DFT results

r²SCAN gives Ga3Cu4PdLa2 in P-4m2 an enthalpy of formation of -0.5 eV atom⁻¹.